Simulation summary

| crystal | space group | case | method | remark | result |
|---|---|---|---|---|---|
| reaction Sc(Me-amd)Cp2* → Sc(CH3NC(CH3)NCH2)Cp2* + H* on Al/Sc-terminated Al3Sc(111) precovered with 15.3 Al per nm² | - | 2.03 nm² cell, Me-amd: N,N'-dimethylacetamidinate | RPBE//rev-vdW-DF2 | the surface itself rearranges; the layer rearranges into a higher form than its reference, and a lower one may exist; only an estimate, as no saddle converged | E_TS − E(gas-phase reactant) 1.79 eV |
| aminated (001) surface of monoclinic HfO2 with 3.8 bridging NH2 and 3.8 bridging OH groups per nm² | - | surface Hf atom (bonded to 5 O and N, and to O of the adsorbate; 1.2 Å below the adsorbate-free surface's top heavy atom) beside reacted hexafluoroacetylacetone (enol) (split into C5HF6O2 (on Hf) and H (on O)), adsorbed at a surface density of 0.95 × 10¹⁴ per cm² | PBEsol ΔSCF on r²SCAN+rVV10 geometries | its lab check passed, but had no case like this; the surface is metastable, as it has a lower form; other products may be lower; less sure for a transition metal in a compound | Hf 4f7/2 CLS relative to the substrate component 0.23 eV |
| 4H-SiC | P63mc | Al on Si's site next to Si on C's site, on the quasi-cubic site of C and the quasi-cubic site of Si, net spin 0 μB at charge +1 and 1 μB at charge 0 | HSE06 + one-dimensional multiphonon theory | such values missed their lab check badly, and real capture can be far faster | direct multiphonon hole capture cross-section at 300 K, charge state 0 2.4e-17 cm²; direct multiphonon hole capture cross-section at 150 K, charge state 0 2.8e-17 cm²; direct multiphonon hole capture cross-section at 450 K, charge state 0 2.4e-17 cm²; C_p (300 K, direct multiphonon capture, defect charge q = 0 before capture) 2.2e-10 cm³/s; thermal activation energy of σ_p near 300 K, hole capture by the defect in charge state 0 0.00 eV |
| reaction Cu(hfac)2(g) → Cu(s) + 11/2 C(s) + 5/2 CF4(g) + 2 CO2(g) + 2 HF(g) | - | hfac: hexafluoroacetylacetonate | RPBE//rev-vdW-DF2 | this method missed its lab check, putting depositions too far uphill | ΔE_elec of reaction -5.14 eV; ΔG_rxn (200 °C, each gas at 1 bar) -9.05 eV; ΔG_rxn (300 °C, each gas at 1 bar) -9.80 eV; ΔG_rxn (400 °C, each gas at 1 bar) -10.54 eV |
| dissociation of adsorbed SiHCl3 into adsorbed SiCl3 and H on the Br-covered, Si-terminated TaSi2(10-12) surface (7.9 Br nm⁻²) | - | slab cell with a surface area of 1.53 nm² | RPBE//rev-vdW-DF2 | the surface itself rearranges; the layer has a lower arrangement that the search missed; the barrier may be too high, as the path starts above the reactants' lowest state; the layer rearranges into a higher form than its reference, and a lower one may exist; may include a further rebuilding of the surface; the reactant is unbound in this method, so this means little | E_a from the adsorbed reactant 2.93 eV |
| hexagonal La2O3 | P-3m1 | complex of an yttrium dopant on a lanthanum site and a strontium dopant on a lanthanum site, charge 0, spin 1/2, about C1 symmetry, nucleus: Y with 6 O at 2.21 to 2.47 Å, part of the defect, 2.42 Å from the atom with the most spin | r²SCAN on HSE06 geometries | a lower, rearranged state exists | N↑ − N↓ in the atom's Voronoi cell -0.013 electrons |
| bare Pt(111) surface | - | ordered monolayer of the phosphonic acid C11H25O4P (R-PO(OH)2 → RPO3H* + ½ H2, R = 11-hydroxyundecyl) | rev-vdW-DF2 | not checked against measurements; a small difference, which magnifies errors; at one density or more, includes a rearrangement of the surface | reaction energy ΔE_r per molecule inserted into the monolayer (from 4.28 to 5.00 molecules/nm², negative if downhill) -1.5 eV |
| alpha-Al2O3 | - | complex of interstitial copper and a gallium dopant on an aluminum site, charge 0, spin 1/2, about C3 symmetry, nucleus: O with 3 Al at 1.80 to 1.90 Å and 1 Cu at 2.16 Å, 2.31 Å from the atom with the most spin, mean of 3 alike | r²SCAN on HSE06 geometries | this charge is never the stable one; in a test radical the isotropic part was over 25% off the all-electron value | ¹⁷O Fermi contact term -146 MHz; electron–nuclear dipolar coupling constant T for ¹⁷O (A∥ = A_iso + 2T) -17.7 MHz |
| α-cristobalite SiO2(101) with a single-silanol density of 4.9 nm⁻² | - | band of the bend of OH bonded to Si (the higher in wavenumber of 2 such; one mode per cell) at the reacting site before the step Hf-O-H* + ZnEt2 → Hf-O-ZnEt* + C2H6 (earlier: HfCl4 binds at O-H and loses Cl as HCl, then H2O replaces the grafted group's Cl with OH, releasing HCl (three times)), 1.6 nm² per periodic cell | r²SCAN+rVV10 | not checked against measurements | absolute IR intensity A per cell (E-field perpendicular to the surface) 35 km/mol |
| amorphous In-Zn oxide (In:Zn = 1:1) | - | O atom (bonded to 3 In and 1 Zn; 2.93 Å from the defect) at interstitial H (charge -1; as H on metal; nearest metals Zn at 1.6 Å, In at 1.9 Å, Zn at 2.2 Å, In at 3.2 Å and In at 3.2 Å) | r2SCAN meta-GGA | such values missed their lab check; a learned potential made the glass; usually not the lowest form at this charge | ¹⁷O NMR quadrupolar coupling parameter C_Q 2.41 MHz; quadrupolar asymmetry parameter η_Q 0.69 |
| the gas-phase dissociative ionization e⁻ + AlCl2(OSiMe3) → AlCl2 + OSiMe3⁺ (rearranged) + 2 e⁻ | - | - | CCSD(T)//ωB97X-D3(BJ) | not checked against measurements | 0 K thermochemical threshold energy 11.84 eV |
| polar orthorhombic (Pca21) HfO2 with S on 6.25% of the anion sites | - | stress-free, Hf32O60S4 cell, single domain, axis 1 the long one and 3 along the polarization as counted from fluorite | DFT-LDA | not checked against measurements | d33 -5.1 pm/V; d31 1.9 pm/V; d32 -4.4 pm/V; d15 -2.3 pm/V; d24 10.3 pm/V; effective d33,f of a film clamped by its substrate, along c -6.15 pm/V |